Within r2SCAN, SrRuPdAs2 [#119] is found to have a density of 7.27 g/cm³.
Tl2PuBr6 [P-31m] was studied in r2SCAN+rVV10, where its density equals 5.45 g/cm³.
Within r2SCAN, La2Pd3PtSn4 [#115] is found to have a density of 9.25 g/cm³.
In3Ga3Sn [#148] was studied in r2SCAN (remark: elastically unstable), where its density equals 6.71 g/cm³.
Within r2SCAN, MgAu4Zn2 [I4/mmm] is found to have a density of 12.7 g/cm³.
Nb2S3 [#11] was studied in r2SCAN, where its density equals 5.14 g/cm³. Experiment gives Nb2S3 (phase not stated) a density of 5.9 g/cm³ (pycnometry).
SrLaScO4 [#107] was studied in r2SCAN, where its density equals 5.45 g/cm³.
Within r2SCAN, Ca(BF4)F [C2/c] (remark: elastically unstable) is found to have a density of 2.27 g/cm³.